First-principles data

Crystal; Symmetry; Case; Theory; Remark; Band gap at the r2SCAN maximum stress [eV]
Ga2O3; C2/m; β-gallia structure, lattice parameters b < c < a, monoclinic angle 104°, uniaxially strained normal to the (010) plane, laterally clamped; HSE06 on r2SCAN geometries; "past the first instability in r2SCAN; on a coarse k-mesh that may miss the band edges"; 2.16